near-interface germanium interstitial in HfO₂/SiO₂/strained Si₀.₇₅Ge₀.₂₅(001) (lattice-matched in plane to Si), 1.4 Å into the amorphous SiO2 from interface 4, the lower (001) face of Si0.75Ge0.25 against SiO2, bonded to 3 O at charge +2, bonded to 1 H + 1 O + 2 Si at charge 0, Fermi level at the VBM of Si0.75Ge0.25, against Ge by HISS (remark: one site in one model; not checked against measurements) → defect formation energy E_f for q = +2 2.37 eV
the reaction SiH4* + I* → SiH3* + HI* on Si-terminated NbSi2(10-12) precovered with 5.2 I per nm², 1.53 nm² cell by r²SCAN+rVV10//rev-vdW-DF2 (remark: the same calculation in rev-vdW-DF2 missed its lab check on clean surfaces' barriers; the layer rearranges into a higher form than its reference, and a lower one may exist; an adsorbed state may be short-lived; the barrier may be too high, as the path starts above the reactants' lowest state) → reverse barrier referenced to the products adsorbed separately 1.85 eV
Ir(111), with a quarter layer of O in fcc hollows (2×2), band of the skeletal bend at CH bonded to two C and Ru (mixed with the bend of CH bonded to two C and Ru; the 2nd highest in wavenumber of 3 such; one mode per cell) at the reacting site after the step Ru(EtCp)2 → C14H17Ru* + H* (Ru(EtCp)2 dissociates at a C-H bond of an ethyl's CH3), simulation cell of 1.0 nm² by r²SCAN+rVV10 (remark: not checked against measurements; the product may have lower forms) → infrared intensity per cell for polarization perpendicular to the surface 0.0 km/mol
α-cristobalite SiO2(101) with 4.9 single silanols per nm², band of the torsion of SeH bonded to Hf (one mode per cell) at the reacting site after the step O-HfCl3* + H2Se → O-HfCl2(SeH)* + HCl (earlier: HfCl4 binds at O-H and loses Cl as HCl), 1.6 nm² cell by HSE06-D3(BJ) (remark: not checked against measurements; the product may have lower forms; less sure, as it couples to atoms that were held) → infrared intensity per cell for polarization perpendicular to the surface 0.0 km/mol
Al(N(CH3)2)F adsorbed on Al-terminated D023-ZrAl3(110) by rev-vdW-DF2 (remark: this method missed its lab check) → E_form (ref. Al(s), CH₄(g), NH₃(g), HF(g), H₂(g)) -1.50 eV
cubic diamond (C), Mg_C, charge state 0, 2 unpaired spins by r2SCAN (remark: rough, as its spin state depends on the k-points) → off-centre shift of magnesium relative to the lattice site 0.02 angstrom
BiSbTe₃ (P2/m), Nb_Sb, ordered alloy, chemical potentials referenced to the elemental phases by rev-vdW-DF2 with HSE06 band edges (remark: an unsure finite-size correction; not checked against measurements) → defect formation energy at mid-gap 0.31 eV, most stable charge state with the Fermi level at midgap 2 e
amorphous indium gallium zinc oxide with an atomic ratio of In:Ga:Zn = 5:1:6, 36 Zn atoms, pristine, quenched model 6 by r²SCAN with semicore states (remark: such values missed their lab check; a learned potential made the glass) → ⁶⁷Zn C_Q magnitude averaged over all sites 22.0 MHz, magnitude of the ⁶⁷Zn quadrupole coupling constant C_Q averaged over the 31 atoms with 4 O nearest neighbors 22.6 MHz, magnitude of the ⁶⁷Zn quadrupole coupling constant C_Q averaged over the 5 atoms with 5 O nearest neighbors 18.3 MHz
MgO (Fm-3m), Ga on Mg's site next to a vacancy of Mg, charge +2, spin 3/2, about C2v symmetry, nucleus: Mg with 6 O at 2.00 to 2.23 Å, 2.23 Å from the atom with the most spin, mean of 2 alike by DD-PBE0 on HSE06 geometries (remark: the isotropic part lacks core polarization) → isotropic part of the ²⁵Mg hyperfine tensor 1.71 MHz, anisotropic ²⁵Mg hyperfine coupling constant b (A∥ = a + 2b) -0.30 MHz
bare Si0.5Ge0.5(100), with buckled dimers (p(2×2)), Ga atom (in C2H6Ga; bonded to 2 C, and to Ge of the surface) of reacted GaMe3 (split into C2H6Ga (on Ge) and CH3 (on Si)), coverage 0.82 per nm² by r²SCAN ΔSCF on r²SCAN+rVV10 geometries (remark: its lab check passed, but had no case like this; one random arrangement of the alloy; its calibration, in a metal, may not carry over; other products may be lower) → E_B(Ga 2p3/2) (adsorbate-free surface E_vac = 0, calibrated to one experimental line) 1122.05 eV
the reaction ZrCp2Cl2* + Si* → ZrCp2Cl* + SiCl* on Si-terminated ZrSi2(021) (axes c < a < b) by harmonic transition-state theory on optB88-vdW//rev-vdW-DF2 (remark: the same calculation in rev-vdW-DF2 missed its lab check on barriers; the barrier may be far too high, as the path may not begin at the reactant's lowest pose) → log₁₀(k_1/s⁻¹), forward step, per site with θ = 1 for each adsorbed reactant, T = 200 °C 4.0, log₁₀(k_1/s⁻¹), forward step, per site with θ = 1 for each adsorbed reactant, T = 300 °C 5.4, log₁₀(k_1/s⁻¹), forward step, per site with θ = 1 for each adsorbed reactant, T = 400 °C 6.5, log10 of the reverse rate coefficient in s⁻¹ per surface site at 300 °C, for unit coverages of the reacting species 6.5
a-Ga-Zn-O (cation ratio Ga:Zn = 1:2), Zn atom (bonded to 4 O; 3.79 Å from the defect) at an O vacancy holding two H (charge +2; as one H on metal and a hydroxyl; the missing O was bonded to 2 Ga and 1 Zn; nearest metals Ga at 1.9 Å, Ga at 1.9 Å, Ga at 2.9 Å, Zn at 3.0 Å and Zn at 3.3 Å) by r2SCAN (remark: such values missed their lab check; a learned potential made the glass; the sign means little, as η is near 1) → ⁶⁷Zn C_Q -16.1 MHz, quadrupolar asymmetry parameter η_Q 0.92
ferroelectric orthorhombic HfO₂, N_O–La_Hf center, global-minimum configuration found for each charge state by HSE06 (remark: not checked against measurements) → change in defect formation energy at -1.5% volumetric strain under hydrostatic deformation, charge state 0 301 meV, change in defect formation energy at +1.5% volumetric strain under hydrostatic deformation, charge state 0 -292 meV, formation energy at -2% (001) biaxial strain relative to the unstrained crystal, q = 0 373 meV, formation energy at +2% (001) biaxial strain relative to the unstrained crystal, q = 0 -367 meV, formation energy change ΔE_form of the defect in charge state 0 (uniaxial stress ∥ [100], -1% strain) 98 meV, formation energy change ΔE_form of the defect in charge state 0 (uniaxial stress ∥ [100], +1% strain) -93 meV
a-In-Ga-O (cation ratio In:Ga = 1:1), O atom (bonded to 2 In and 2 Ga; 2.72 Å from the defect) at an O vacancy holding two H (charge +2; as one H on metal and a hydroxyl; the missing O was bonded to 3 Ga; nearest metals Ga at 1.9 Å, Ga at 2.0 Å, Ga at 2.4 Å, In at 3.3 Å and Ga at 3.3 Å) by r2SCAN (remark: not checked against measurements; a learned potential made the glass; without the cell's charged background, about 0.2 eV higher per unit of positive charge; with the core hole its sign may differ) → initial-state contribution to the O 1s binding energy shift from the average over O atoms in the defect-free film 0.28 eV, O 1s BE shift (initial state only, same atom, defective minus pristine) 0.09 eV
amorphous In-Ga-Zn oxide (In:Ga:Zn = 2:1:3), Zn atom (bonded to 4 O; 2.75 Å from the defect) (the higher in coupling of 2 such) at interstitial H (charge +1; as a hydroxyl; nearest metals In at 2.5 Å, Zn at 2.6 Å, In at 2.6 Å, Zn at 2.7 Å and Zn at 2.8 Å) by HSE06 on r²SCAN geometries (remark: such values missed their lab check; a learned potential made the glass) → ⁶⁷Zn C_Q 19.3 MHz
amorphous indium gallium zinc oxide with an atomic ratio of In:Ga:Zn = 1:2:1, O atom (bonded to 3 Ga; 3.30 Å from the defect) at an O vacancy holding one H (charge -1; as H on metal; the missing O was bonded to 1 In and 2 Zn; nearest metals Zn at 1.7 Å, Zn at 1.9 Å, In at 2.3 Å, Ga at 3.3 Å and Ga at 3.7 Å) by LAK on r²SCAN geometries (remark: such values missed their lab check; a learned potential made the glass; metals trap two of the electrons, and in HSE06 such forms are almost never as stable as charge +1) → nuclear quadrupole coupling constant C_Q of ¹⁷O 4.18 MHz
a-Ga-Zn-O (cation ratio Ga:Zn = 1:1), O atom (bonded to 2 Ga and 1 Zn; 2.85 Å from the defect) at an O vacancy (charge 0; the missing O was bonded to 1 Ga and 2 Zn; nearest metals Ga at 1.4 Å, Zn at 1.5 Å, Zn at 1.8 Å, Ga at 3.3 Å and Ga at 3.4 Å) by HSE06 on r²SCAN geometries (remark: such values missed their lab check; a learned potential made the glass; the sign means little, as η is near 1) → nuclear quadrupole coupling constant C_Q of ¹⁷O 4.50 MHz
the reaction Ni(CH2CHCH2)Cp(g) + 16 H2O(g) → Ni(s) + 8 CO2(g) + 21 H2(g) by ωB97M-V with measured sublimation enthalpies (remark: this method missed its lab check) → ΔH(298 K) of reaction 4.85 eV
monoclinic ZrO₂, Ge_Zr–C_O center, charge -1, spin 1/2, on the O site with 4 Zr at a mean 2.21 Å, about C1 symmetry, nucleus: Zr with 6 O at 2.05 to 2.30 Å and 1 C at 2.37 Å, 2.37 Å from the atom with the most spin by DD-PBE0 on HSE06 geometries (remark: this charge is never the stable one; the isotropic part lacks core polarization) → ⁹¹Zr dipolar hyperfine term T (A∥ = a_iso + 2T) -12.5 MHz
an extra F atom in amorphous Ti47N33O20, in one cell, at the most stable site, with nearby atoms Ti 1.95, Ti 2.02, O 2.51 Å away, without zero-point energy by PBEsol on rescaled r²SCAN geometries (remark: not checked against measurements; a site's energy may be too low, if the glass itself settled; a most stable site has a host atom moved to another place, and a lower one may have been missed; a learned potential made the glass) → lowest site solution energy per atom referenced to gaseous F₂ -4.54 eV
Mo/Ti(0001) (single adatom, 3% biaxial tensile strain) by PBEsol (remark: the same calculation in r2SCAN+rVV10 missed its lab check on metal adatoms; functionals disagree on its spin) → adsorption energy relative to the free atom (negative = bound) -5.572 eV
unpassivated Ge(100) reconstructed into asymmetric dimers with p(2×2) periodicity, band of the symmetric N-C stretch of CH3 bonded to N (one mode per cell) at the reacting site after the step SiMe3(NMe2) → SiMe3* + NMe2*, simulation cell of 1.3 nm² by PBEsol (remark: not checked against measurements; the product may have lower forms) → infrared intensity per cell for polarization perpendicular to the surface 12 km/mol
AlN, Sc_Al–B_Al center, charge -1, spin 1/2, about C1 symmetry, nucleus: Sc with 5 N at 2.08 to 2.86 Å, part of the defect and with the most spin by HSE06 (remark: transition-metal guests' couplings missed their lab check; the orbital term is left out, and may be large) → scandium-45 isotropic hyperfine constant 34.0 MHz, axial anisotropic part b of the scandium-45 hyperfine tensor (A∥ = a + 2b) 20.3 MHz
a-Ru₆₀Al₁₅C₂₅, amorphized by a melt-quench cycle by r²SCAN on PBEsol geometries (remark: some light atoms bonded to each other; not fully relaxed; a learned potential made the glass) → density of states at the Fermi level 0.65 states/(eV atom)
planar-constrained hexagonal h-AlN with 8.33% of the cations replaced by Zn and 8.33% by Ti, wz (0001) in-plane lattice, ε_∥ = 0%, 1 SQS, Al₄₀Zn₄Ti₄N₄₈ by r²SCAN+rVV10 → cell volume divided by the number of cation sites 19.01 Å3, c/a lattice parameter ratio 1.422, mean in-plane stress (tensile positive) -30.4 GPa
surface Cl-transfer reaction between Al(CH₃CH(CH₂)CH₃)3* and CuCl* yielding Al(CH₃CH(CH₂)CH₃)3Cl* and Cu* on Al/Cu-terminated η2-CuAl(001) (b < c < a) by harmonic transition-state theory on r²SCAN+rVV10//rev-vdW-DF2 (remark: the same calculation in rev-vdW-DF2 missed its lab check on barriers; only an estimate, as no saddle converged) → log10 of the reverse rate coefficient in s⁻¹ per surface site at 300 °C, for unit coverages of the reacting species 2.3
VN (P-6m2), vacancy-mediated migration of In, In substituting for N together with an N vacancy as the initial state, whose lowest-energy solute-vacancy complex places In on an V site by PBEsol on r²SCAN geometries (remark: not checked against measurements; a structure wasn't relaxed in its final electronic state; the host rearranges differently round the pair and the lone vacancy) → solute–vacancy binding energy (positive = attractive) 1.22 eV
ordered AlSb₀.₅As₀.₅ (P-4m2), Feᵢ, atomically ordered alloy by DD-RSH-CAM (remark: a lower state may be missing; this method missed its lab check on levels) → full width at half maximum of the emission band at 300 K for hole capture at charge +1 0.24 eV
Sc-doped antipolar orthorhombic Pbca ZrO₂ with 12.5% Sc on the cation sites and 3.12% charge-compensating O vacancies on the O sites, in-plane lattice fixed to the polar phase's (001) plane at 0% biaxial strain, most stable orientation of this phase, one Zr₂₈Sc₄O₆₂ special quasirandom structure by PBEsol (remark: not checked against measurements) → total energy difference with respect to the Pca2_1 ferroelectric film -0.7 meV per formula unit
rock-salt MgO with 4 B for Mg and 2 Mg vacancies per 16 formula units, most stable of the configurations tested, unstressed, monoclinic Cm by r²SCAN+rVV10 (remark: not checked against measurements; the rock-salt cell is partly reconstructed) → fraction of O character at the top of the valence band 0.96, CBM O fraction 0.55, CBM Mg fraction 0.26, CBM B fraction 0.18
zinc-blende CdS (F-43m), Ca on Cd's site, in the growth that favours it most, with chemical potentials relative to the elements of -3.28 eV for Ca and 0 eV for Cd by r²SCAN with HSE06 band edges (remark: not checked against measurements) → defect formation energy at the valence band maximum (q = +2) 1.34 eV, defect formation energy at the valence band maximum (q = 0) 0.78 eV, defect formation energy at mid-gap 0.78 eV
a-In-Zn-O (cation ratio In:Zn = 1:2), O atom (bonded to 2 In and 2 Zn; 3.31 Å from the defect) at an O vacancy (charge 0; the missing O was bonded to 2 In and 1 Zn; nearest metals In at 1.6 Å, Zn at 1.6 Å, In at 2.1 Å, Zn at 2.9 Å and Zn at 3.2 Å) by LAK on r²SCAN geometries (remark: such values missed their lab check; a learned potential made the glass; the sign means little, as η is near 1) → nuclear quadrupole coupling constant C_Q of ¹⁷O 2.38 MHz